Simulation summary

## amorphous In-Ga mixed oxide with a molar In-to-Ga ratio of 1:5, O atom (bonded to 1 In and 2 Ga; 2.56 Å from the defect) at an O vacancy (charge +2; the missing O was bonded to 4 Ga; nearest metals Ga at 2.2 Å, Ga at 2.2 Å, Ga at 2.5 Å, Ga at 2.7 Å and Ga at 3.5 Å)
r²SCAN results
remark: not checked against measurements; a learned potential made the glass; without the cell's charged background, about 0.2 eV higher per unit of positive charge; with the core hole its sign may differ
initial-state contribution to the O 1s binding energy shift from the average over O atoms in the defect-free film: 0.26 eV
initial-state contribution to the O 1s binding energy shift, referenced to the same atom with no defect present: 0.25 eV

## InGaZnO4 in the amorphous phase, O atom (bonded to 2 In and 2 Ga; 2.66 Å from the defect) at an O vacancy holding two H (charge 0; as two H on metals; the missing O was bonded to 3 In and 1 Zn; nearest metals In at 2.1 Å, In at 2.3 Å, Zn at 2.3 Å, In at 2.4 Å and Zn at 2.9 Å)
r²SCAN results
remark: not checked against measurements; a learned potential made the glass; includes a lasting rearrangement of the glass; with the core hole its sign may differ
initial-state contribution to the O 1s binding energy shift from the average over O atoms in the defect-free film: 0.24 eV
initial-state contribution to the O 1s binding energy shift, referenced to the same atom with no defect present: 0.26 eV

## amorphous phase of In-Ga-Zn-O with 2:1:1 cation stoichiometry, O atom (bonded to 2 In and 2 Zn; 3.83 Å from the defect) at interstitial H (charge +1; as a hydroxyl; nearest metals Zn at 2.5 Å, In at 2.5 Å, In at 2.6 Å, Ga at 2.7 Å and In at 3.1 Å)
r²SCAN results
remark: not checked against measurements; a learned potential made the glass; without the cell's charged background, about 0.2 eV higher per unit of positive charge; with the core hole its sign may differ
initial-state contribution to the O 1s binding energy shift from the average over O atoms in the defect-free film: 0.16 eV
initial-state contribution to the O 1s binding energy shift, referenced to the same atom with no defect present: -0.13 eV

## amorphous phase of In-Ga-Zn-O with 4:1:1 cation stoichiometry, O atom (bonded to 3 In and 1 Zn; 3.65 Å from the defect) at an O vacancy holding one H (charge -1; as H on metal; the missing O was bonded to 3 In and 1 Ga; nearest metals In at 1.6 Å, In at 1.7 Å, In at 2.5 Å, In at 3.3 Å and In at 3.4 Å)
r²SCAN results
remark: not checked against measurements; a learned potential made the glass; it may ionize in a larger cell; metals trap two of the electrons, and in HSE06 such forms are almost never as stable as charge +1; without the cell's charged background, about 0.2 eV higher per unit of positive charge; with the core hole its sign may differ
initial-state contribution to the O 1s binding energy shift from the average over O atoms in the defect-free film: -0.03 eV
initial-state contribution to the O 1s binding energy shift, referenced to the same atom with no defect present: -0.07 eV

## amorphous In-Ga-Zn oxide (In:Ga:Zn = 1:3:2), O atom (bonded to 1 Ga and 2 Zn; 1.89 Å from the defect) at interstitial H (charge +1; as a hydroxyl; nearest metals Zn at 2.5 Å, In at 2.7 Å, Zn at 2.8 Å, Ga at 3.0 Å and Zn at 3.0 Å)
r²SCAN results
remark: not checked against measurements; a learned potential made the glass; without the cell's charged background, about 0.2 eV higher per unit of positive charge; with the core hole its sign may differ
initial-state contribution to the O 1s binding energy shift from the average over O atoms in the defect-free film: -0.11 eV
initial-state contribution to the O 1s binding energy shift, referenced to the same atom with no defect present: 0.31 eV

## amorphous In-Ga oxide (In:Ga = 2:1), O atom (bonded to 3 In; 3.00 Å from the defect) at an O vacancy holding one H (charge +1; as H on metal; the missing O was bonded to 2 In and 1 Ga; nearest metals In at 1.9 Å, In at 2.1 Å, Ga at 2.6 Å, Ga at 3.1 Å and Ga at 3.3 Å)
r²SCAN results
remark: not checked against measurements; a learned potential made the glass; without the cell's charged background, about 0.2 eV higher per unit of positive charge; with the core hole its sign may differ
initial-state contribution to the O 1s binding energy shift from the average over O atoms in the defect-free film: -0.47 eV
initial-state contribution to the O 1s binding energy shift, referenced to the same atom with no defect present: 0.13 eV

## amorphous In-Zn mixed oxide with a molar In-to-Zn ratio of 1:2, O atom (bonded to 3 In; to 3 In and 1 Zn without the defect; 2.76 Å from the defect) at an O vacancy holding one H (charge -1; as H on metal; the missing O was bonded to 1 In and 3 Zn; nearest metals In at 1.9 Å, Zn at 1.9 Å, Zn at 2.3 Å, Zn at 2.4 Å and Zn at 3.6 Å)
r²SCAN results
remark: not checked against measurements; a learned potential made the glass; it may ionize in a larger cell; metals trap two of the electrons, and in HSE06 such forms are almost never as stable as charge +1; without the cell's charged background, about 0.2 eV higher per unit of positive charge; with the core hole its sign may differ
initial-state contribution to the O 1s binding energy shift from the average over O atoms in the defect-free film: 0.00 eV
initial-state contribution to the O 1s binding energy shift, referenced to the same atom with no defect present: -0.12 eV

## amorphous phase of In-Ga-Zn-O with 3:1:2 cation stoichiometry, O atom (bonded to 2 In and 2 Zn; 3.32 Å from the defect) at an O vacancy holding one H (charge +1; as H on metal; the missing O was bonded to 3 In and 1 Ga; nearest metals In at 2.0 Å, In at 2.2 Å, In at 2.3 Å, Ga at 2.8 Å and Zn at 3.2 Å)
r²SCAN results
remark: not checked against measurements; a learned potential made the glass; without the cell's charged background, about 0.2 eV higher per unit of positive charge; with the core hole its sign may differ
initial-state contribution to the O 1s binding energy shift from the average over O atoms in the defect-free film: 0.00 eV
initial-state contribution to the O 1s binding energy shift, referenced to the same atom with no defect present: 0.05 eV

## amorphous phase of In-Ga-Zn-O with 2:1:2 cation stoichiometry, O atom (bonded to 3 In; 2.96 Å from the defect) at an O vacancy holding two H (charge 0; as two H on metals; the missing O was bonded to 2 In, 1 Ga and 1 Zn; nearest metals Zn at 1.9 Å, In at 2.2 Å, Ga at 2.3 Å, In at 2.6 Å and Zn at 3.1 Å)
r²SCAN results
remark: not checked against measurements; a learned potential made the glass; includes a lasting rearrangement of the glass; with the core hole its sign may differ
initial-state contribution to the O 1s binding energy shift from the average over O atoms in the defect-free film: -0.25 eV
initial-state contribution to the O 1s binding energy shift, referenced to the same atom with no defect present: 0.13 eV

## amorphous phase of In-Ga-Zn-O with 4:2:3 cation stoichiometry, O atom (bonded to 1 In and 2 Ga; 3.28 Å from the defect) at an O vacancy (charge 0; the missing O was bonded to 2 In and 2 Ga; nearest metals Ga at 1.5 Å, Ga at 1.9 Å, In at 2.4 Å, In at 2.5 Å and Zn at 3.5 Å)
r²SCAN results
remark: not checked against measurements; a learned potential made the glass; it may ionize in a larger cell; with the core hole its sign may differ
initial-state contribution to the O 1s binding energy shift from the average over O atoms in the defect-free film: 0.43 eV
initial-state contribution to the O 1s binding energy shift, referenced to the same atom with no defect present: -0.07 eV

## amorphous In-Zn mixed oxide with a molar In-to-Zn ratio of 1:3, O atom (bonded to 1 In and 2 Zn; to 1 In and 3 Zn without the defect; 2.95 Å from the defect) at an O vacancy holding one H (charge -1; as H on metal; the missing O was bonded to 1 In and 3 Zn; nearest metals Zn at 1.5 Å, Zn at 2.0 Å, Zn at 2.1 Å, In at 2.1 Å and In at 3.5 Å)
r²SCAN results
remark: not checked against measurements; a learned potential made the glass; it may ionize in a larger cell; metals trap two of the electrons, and in HSE06 such forms are almost never as stable as charge +1; without the cell's charged background, about 0.2 eV higher per unit of positive charge; with the core hole its sign may differ
initial-state contribution to the O 1s binding energy shift from the average over O atoms in the defect-free film: -0.04 eV
initial-state contribution to the O 1s binding energy shift, referenced to the same atom with no defect present: -0.29 eV

## amorphous Ga-Zn mixed oxide with a molar Ga-to-Zn ratio of 5:1, O atom (bonded to 3 Ga; 3.89 Å from the defect) at interstitial H (charge +1; as a hydroxyl; nearest metals Ga at 2.3 Å, Ga at 2.4 Å, Zn at 2.4 Å, Ga at 2.7 Å and Ga at 2.8 Å)
r²SCAN results
remark: not checked against measurements; a learned potential made the glass; without the cell's charged background, about 0.2 eV higher per unit of positive charge; with the core hole its sign may differ
initial-state contribution to the O 1s binding energy shift from the average over O atoms in the defect-free film: 0.39 eV
initial-state contribution to the O 1s binding energy shift, referenced to the same atom with no defect present: -0.09 eV